{"formula": "H-covered 3C-SiC(001)-2×1", "case": "band of the Si-H stretch of SiH bonded to two C and Si (one mode per cell) at the reacting site after the step CH3(g) + H* → CH4(g) (at a surface Si atom), 1.5 nm² supercell", "xc": "r²SCAN+rVV10", "remark": "not checked against measurements; the product may have lower forms", "infrared intensity (per cell, field normal to the surface) [km/mol]": 12}
{"formula": "rearranged form of bare monoclinic HfO2(001), then modified (O replaced by 2 Cl: 0.9 per nm²)", "case": "recoil ejection of Cl from the surface, kick along the outward normal to the Cl atom, which has 1 Cl-Hf bond to the surface and is outermost, 1.06 nm² cell at 0 K", "xc": "r²SCAN", "remark": "not checked against measurements", "frozen-atom removal energy (to take neutral Cl far away with every atom frozen) [eV]": 5.63}
{"formula": "OH/H-terminated Si(100)-(2×1) (one of each per dimer, all OH on the same side of the dimer row)", "case": "band of the Si-O stretch of OH bonded to Si (one mode per cell) at the reacting site after the step O-H* + O-MoO2Cl* → (O)2MoO2* + HCl (earlier: MoO2Cl2 binds at O-H and loses Cl as HCl), 1.2 nm² supercell", "xc": "GGA-PBEsol", "remark": "not checked against measurements; the product may have lower forms; rough, from few k-points", "infrared intensity (per cell, summed over both in-plane directions) [km/mol]": 57}
{"formula": "low-cristobalite SiO2 (101) facet terminated by single silanols at 4.9/nm²", "case": "C atom (in C6H17HfN2Se; bonded to 3 H and N; one of 2 alike) of the adsorbed product of the step O-Hf(NEtMe)3* + H2Se → O-Hf(NEtMe)2(SeH)* + HNEtMe (earlier: Hf(NEtMe)4 binds at O-H and loses NEtMe as HNEtMe), θ = 0.61 nm⁻²", "xc": "r²SCAN ΔSCF on r²SCAN+rVV10 geometries", "remark": "not checked against measurements; the product may have lower forms", "core-level C 1s binding-energy shift (relative to C bonded to 3 H and N in gaseous Hf(NEtMe)4, a mean over 4 such atoms) [eV]": -0.19, "initial-state part of the C 1s shift (relative to C bonded to 3 H and N in gaseous Hf(NEtMe)4, a mean over 4 such atoms) [eV]": 0.20, "final-state (screening) part of the C 1s shift (relative to C bonded to 3 H and N in gaseous Hf(NEtMe)4, a mean over 4 such atoms) [eV]": -0.39}
{"formula": "Si2H6* dissociation to 2 SiH3* on NbSi2(10-12) (Si-terminated) with a preadsorbed N(CH3)2 coverage of 3.9 nm⁻²", "case": "1.53 nm² surface supercell", "xc": "r²SCAN+rVV10//rev-vdW-DF2", "remark": "the same calculation in rev-vdW-DF2 missed its lab check on clean surfaces' barriers; the layer rearranges into a higher form than its reference, and a lower one may exist; an adsorbed state may be short-lived; an earlier saddle may be higher; the top lies below the separated reactants or products", "activation barrier from the adsorbed reactant [eV]": -0.02}
{"formula": "adsorbate-free Pt(111)", "case": "Mo atom (bonded to 6 C) of intact adsorbed Mo(CO)6, θ = 0.94 nm⁻²", "xc": "r²SCAN ΔSCF on r²SCAN+rVV10 geometries", "remark": "not checked against measurements; at best metastable, as a reacted form is lower; less sure for a transition metal in a compound", "core-level Mo 3d5/2 binding-energy shift (relative to Mo bonded to 6 C in gaseous hexacarbonylmolybdenum, after adding the adsorbate-free surface's work function) [eV]": -1.22, "initial-state part of the Mo 3d5/2 shift (relative to Mo bonded to 6 C in gaseous hexacarbonylmolybdenum, after adding the adsorbate-free surface's work function) [eV]": 1.32, "final-state (screening) part of the Mo 3d5/2 shift (relative to Mo bonded to 6 C in gaseous hexacarbonylmolybdenum, after adding the adsorbate-free surface's work function) [eV]": -2.54}
{"formula": "Ga vacancy near the Al2O3/As-terminated In0.5Ga0.5As(001) interface", "case": "2.4 Å deep in In0.5Ga0.5As at the lower interface 2, As-terminated In0.5Ga0.5As(001)/Al2O3, 4 As neighbours", "xc": "HSE", "remark": "one site in one model; one charge is only metastable; the defect moves or rebonds away from this site; not converged with the cell's size; this method missed its lab check", "transition level above valence band of In0.5Ga0.5As (+3/+2) [eV]": 0.60, "transition level below conduction band of In0.5Ga0.5As (+3/+2) [eV]": -0.08, "transition level above valence band of amorphous Al2O3 (+3/+2) [eV]": 4.18, "transition level below conduction band of amorphous Al2O3 (+3/+2) [eV]": 1.26, "transition level above valence band of In0.5Ga0.5As (+3/+1) [eV]": -0.07, "transition level below conduction band of In0.5Ga0.5As (+3/+1) [eV]": 0.59}
{"formula": "SiH2Cl2 on Si-terminated TaSi2(10-12) with 6.5 I atoms per nm² preadsorbed", "case": "1.53 nm² surface supercell", "xc": "r²SCAN+rVV10//rev-vdW-DF2", "remark": "the same calculation in rev-vdW-DF2 missed its lab check on clean surfaces; the surface itself rearranges; an adsorbed state may be short-lived; it may split as it lands; the search may have missed a lower arrangement of the layer", "adsorption energy (negative if bound) [eV]": -0.41}
{"formula": "cubic yttria", "case": "Zn incorporated on the Y sublattice, charge +1, spin 1, on the Y site with 6 O at a mean 2.28 Å, about C2 symmetry, nucleus: Zn with 4 O at 2.00 to 2.17 Å, part of the defect, 2.8 Å from the atom with the most spin", "xc": "PBEsol on HSE06 geometries", "remark": "a lower, rearranged state exists; the isotropic part lacks core polarization", "isotropic ⁶⁷Zn hyperfine coupling a [MHz]": -7.53, "axial ⁶⁷Zn hyperfine coupling b (A∥ = a + 2b) [MHz]": -0.51}
{"formula": "Sn-doped rocksalt Zn0.67Mg0.33O with Sn on 4.17% of cation sites and charge-compensating cation vacancies on 4.17%", "case": "fully relaxed, single Zn28Mg16Sn2O48 SQS", "xc": "r²SCAN", "remark": "not checked against measurements", "lattice constant a [Å]": 4.261}
{"formula": "reaction Rh(CH2CHCHCH2)(Cp)* + O* → Rh(CH2CHCHCH2)* + cyclo[CH(O)CHCHCHCH]* on Rh(100)", "xc": "harmonic transition-state theory on RPBE//rev-vdW-DF2", "remark": "only an estimate, as no saddle converged", "log10 of the backward rate constant in s⁻¹ (300 °C, per site at unit coverages)": 2.1}
{"formula": "first TS of aqueous Sc-O scission in ScCl2(H2O)-OSc(OH)2(H2O) (Sc2O3 cluster model) by H2O2, its O-O bond preserved", "case": "3 further explicit waters, etchant at 1 mol/L, a path on which the metal first binds the new group; at this point: Sc-O forms", "xc": "ωB97M-V/SMD//B3LYP-D4", "Sc-O Wiberg bond order (bond to the leaving group)": 0.40, "intrinsic atomic orbital charge on the central Sc [e]": 1.16, "intrinsic atomic orbital charge on the leaving O [e]": -0.82, "Sc-O Wiberg bond order (forming bond)": 0.11}
{"formula": "Mo on the W site at the (114)[1-10] symmetric tilt grain boundary in C11b WSi2", "case": "most stable solute configuration, Γ = 1/0.82 atoms/nm²", "xc": "r²SCAN", "shortest Mo-Si distance from the solute [Å]": 2.54, "shortest Mo-W distance from the solute [Å]": 3.09, "Bader charge of the Mo solute [e]": 0.22, "Voronoi volume of the Mo solute [Å³]": 14.1}
{"formula": "H atom transfer from adsorbed CH2 to the Al-terminated Ni2Al3(10-11) surface, leaving CH*", "xc": "rev-vdW-DF2", "remark": "this method missed its lab check", "activation barrier from the adsorbed reactant [eV]": 1.22}
{"formula": "aqueous Ge–O bond-breaking reaction between H2O and Ge(OH)F2-OSiH3 (a molecular model of the oxide of SiGe)", "case": "3 further explicit waters, in pure water, a second alternative to the lowest path found, associative path", "xc": "ωB97M-V/C-PCM//B3LYP-D4", "remark": "this method missed its lab check; rough, as a constrained structure stands in for a saddle", "Gibbs energy barrier at 25 °C (largest rise from the reactants or any minimum reached first) [kJ/mol]": 25.4}
{"formula": "non-crystalline Ga-Zn oxide of metal composition Ga:Zn = 1:2", "case": "O atom (bonded to 1 Ga and 2 Zn; 2.90 Å from the defect) at an O vacancy (charge 0; the missing O was bonded to 1 Ga and 2 Zn; nearest metals Zn at 1.3 Å, Ga at 1.6 Å, Zn at 1.7 Å, Zn at 3.4 Å and Ga at 3.5 Å)", "xc": "r²SCAN", "remark": "not checked against measurements; a learned potential made the glass; with the core hole its sign may differ", "initial-state O 1s binding-energy shift (relative to its element's mean in the defect-free film) [eV]": -0.70, "initial-state O 1s binding-energy shift (relative to the same atom without the defect) [eV]": -0.18}
{"formula": "single Y adatom on suspended monolayer 1H (trigonal prismatic) MoS2 with one Mo site occupied by Nb", "xc": "r²SCAN+rVV10", "remark": "not checked against measurements; assumes that the spin changes freely", "barrier to pass through the sheet from where it lands [eV]": 5.75}
{"formula": "reaction Co(tmeda)Cl2(g) → Co(s) + 5/2 C(s) + N2(g) + 7/2 CH4(g) + 2 HCl(g)", "case": "tmeda: tetramethylethylenediamine", "xc": "rev-vdW-DF2", "remark": "this method missed its lab check, putting depositions too far uphill", "electronic reaction energy [eV]": -1.00, "reaction free energy with each gas at 1 bar (200 °C) [eV]": -5.29, "reaction free energy with each gas at 1 bar (300 °C) [eV]": -6.05, "reaction free energy with each gas at 1 bar (400 °C) [eV]": -6.80}
{"formula": "clean InAs(110) surface", "case": "N atom (in C2H6N; bonded to 2 C, and to In of the surface) of the adsorbed product of the step Hf(NMe2)4 → Hf(NMe2)3* + NMe2*, θ = 0.64 nm⁻²", "xc": "r²SCAN on r²SCAN+rVV10 geometries", "remark": "the product may have lower forms", "Bader charge of N (ground state) [e]": -1.23, "Bader charge of N (with the core hole, counting its charge) [e]": -1.18, "adsorbate's gain of Bader electrons with the core hole (which overstates the charge transfer)": 0.34}
{"formula": "an α-In2Se3-type monolayer of GaInSe2Te (Se-Ga-Te-In-Se from the bottom)", "case": "the polar form is the one with its fourfold metal below, in the reversed form with its fourfold metal above, on the polar form's lattice", "xc": "HSE06 on r²SCAN+rVV10 geometries", "remark": "not checked against measurements", "calculated band gap [eV]": 0.77}
{"formula": "(Ca, Mo) co-doped monoclinic HfO2 (P21/c) with 3.12% Ca and 3.12% Mo on the cation sites", "case": "fully relaxed, single Hf30CaMoO64 SQS", "xc": "r²SCAN+rVV10", "effective coordination number of O": 3.4, "mean bond length of O [Å]": 2.120}
{"formula": "non-crystalline Ga-Zn oxide of metal composition Ga:Zn = 5:1", "case": "O atom (neighbours Ga at 1.83 Å (which has 4 O), Ga at 1.87 Å (5 O), Ga at 1.88 Å (4 O)), quenched structure 4, no defects", "xc": "HSE06 ΔSCF on r²SCAN geometries", "remark": "not checked against measurements; a learned potential made the glass", "core-level O 1s binding-energy shift (relative to its element's mean in the defect-free film) [eV]": 0.45}
{"formula": "bixbyite indium(III) oxide", "sg": "Ia-3, cubic", "case": "N incorporated on the O sublattice, total magnetization (μB): 2 for q = +3, 1 for q = +2", "xc": "r²SCAN", "remark": "from an extrapolated curve; such barriers missed their lab check, and real ones can be far lower", "classical capture barrier from the configuration-coordinate curves (electron capture at charge +3) [eV]": 0.00, "Marcus capture barrier (electron capture at charge +3) [eV]": 0.00}
{"formula": "InGaZnO4", "case": "recoiling O atom, layered, Ga/Zn-ordered structure, axes b < a < c, bonded to 1 Ga and 3 In, 182-atom cell at 0 K, kicked along [1 -0.25 -0.31], 65° from pointing at a bonded neighbour, on a line that passes 0.7 Å from the O atom 4.5 Å ahead, one trajectory after a recoil of 13.1 eV", "xc": "r²SCAN", "remark": "not checked against measurements; may depend on the k-points and the cell's size", "energy stored in the relaxed damage [eV]": 6.21}